First-principles data

formula & space group & case & functional & result \\
\hline
CaV0.125Ti0.875O3 & Pnma & random alloy & r²SCAN+U & site-averaged size of the atomic-sphere spin moment on vanadium 0.77 μB \\
C$_{20}$H$_{44}$Li$_2$N$_4$ (100) surface & P$\bar{1}$, triclinic & outermost layer H (out of 3 H), subsurface 2 H (out of 3 H) and CH, from the bulk band edges & HSE & valence band maximum below the vacuum level 4.1 eV \\